Computed values

Task: estimate the DFT-r2SCAN result for a HfSiC₂(112̄0) slab (P3m1, trigonal) (thickness t = 8.3 Å).
Answer: E_vac − E_VBM 4.07 eV

Task: estimate the HSE03 result for an AgHF₂(112̄0) slab (R3̄m, rhombohedral) (thickness t = 5.6 Å).
Answer: E_vac − E_VBM 7.05 eV